DFT results

When substitutional Sb on the N site (Sb_N) in β-Si3N4 (N site with 3 Si ligands, mean bond length 1.74 Å, net spin moment 0 μB when the charge is +2 and 1 μB when it is +1, metastable geometry at charge +2) is calculated with r2SCAN (remark: it has rearranged away from the named sites; one charge is never the lowest (negative U); this method missed its lab check), the ε(+2/+1) − E_v is 1.33 eV and the E_c − ε(+2/+1) is 3.65 eV.
We ran HSE06 on an As interstitial (As_i) in Si2CN4 [Aea2, orthorhombic] (remark: a lower state may be missing; the host's gap may be too narrow; this method missed its lab check) and found that its ε(0/-1) − E_v is 2.95 eV and its E_c − ε(0/-1) is 2.86 eV.